compound  symmetry  case  functional  remark  isotropic component of the aluminum-27 hyperfine interaction [MHz]  ²⁷Al dipolar hyperfine coupling b (A$_{∥}$ = a$_{iso}$ + 2b) [MHz]
aluminium nitride  -  $\mathrm{N_{i}}$-$\mathrm{N_{i}}$ complex, charge -1, spin 1/2, about C1 symmetry, nucleus: Al with 4 N at 1.82 to 1.90 Å, 4.18 Å from the atom with the most spin  DD-PBE0 on HSE06 geometries  the isotropic part lacks core polarization  6.91  1.65
α-Al2O3  R-3c  C on O's site next to Y on Al's site, charge 0, spin 1, about C1 symmetry, nucleus: Al with 5 O at 1.84 to 2.02 Å and 1 C at 2.10 Å, 2.1 Å from the atom with the most spin  PBEsol on HSE06 geometries  the isotropic part lacks core polarization  32.0  5.30